compound	space group	system	functional	remark	result
beta-ditantalum nitride(10-11) slab	-	thickness t = 13.4 Å	mBEEF	doubtful: it includes the strain energy of another functional's geometry	surface energy γ 2.83 J m-2
Ga<sub>3</sub>ZnY<sub>4</sub>	Pmm2, #25	Sn at the Ga position (site 3 of 3), substituted fraction x = 1/12	r²SCAN	-	mean density of states in a window of roughly ±0.4 eV centred on E<sub>F</sub> 0.800 states/eV per atom
Cu<sub>23</sub>LiPt<sub>8</sub>	P4/mmm, #123	-	r²SCAN	-	mean density of states in a window of roughly ±0.4 eV centred on E<sub>F</sub> 0.443 states/eV per atom
Hf<sub>2</sub>PSe<sub>2</sub>	R-3m, #166	2D sheet, 2L	r²SCAN	doubtful	work function 5.20 eV
Zn<sub>3</sub>Ag<sub>9</sub>Sr	P-1, #2	neutral vacant Ag site (14-fold site), 26-atom simulation cell, with respect to the elemental phases	PBEsol	-	formation energy 0.81 eV
cupric oxide	P4<sub>2</sub>/mmc, #131	Te at the Cu position, substituted fraction x = 1/16	HSE06	-	substitutional energy 0.53 eV
Ti3Pt2Ga	P4/mmm	Hg substituting for Ga, 1 in 4	MACE-MPA-0 (machine-learned potential)	-	substitutional energy 1.25 eV
Ta<sub>2</sub>Hf<sub>2</sub>C<sub>3</sub>	R3m, #160	-	HSE06	doubtful: the average over energy may be far from the value at the Fermi level itself, and can even change the other way	mean density of states in a window of roughly ±0.4 eV centred on E<sub>F</sub> 0.298 states/eV per atom
Pt<sub>2</sub>FeTi(100) slab	I4/mmm, #139	thickness t = 7.7 Å	r²SCAN	doubtful	mean density of states in a window of roughly ±0.2 eV centred on E<sub>F</sub> 0.703 states/eV per atom; spin polarization near the Fermi level -53.92 %; maximum site-projected spin moment 3.361 Bohr magnetons
FePdNi4	C2/m	(110) surface, 12.8 Å film	PBEsol	-	surface energy γ 2.59 J m-2
Cd<sub>6</sub>S<sub>2</sub>Se<sub>3</sub>Te	Cm, #8	P at the Se position (site 2 of 3), substituted fraction x = 1/9	r²SCAN	-	calculated largest gap near E<sub>F</sub> 0.864 eV; calculated HOMO-LUMO energy gap ΔE<sub>HL</sub> 0.000 eV
Cr<sub>3</sub>V<sub>3</sub>Ge<sub>2</sub>	R32, #155	-	r²SCAN	without LO-TO splitting	highest-frequency Γ mode without LO–TO splitting 321 cm^-1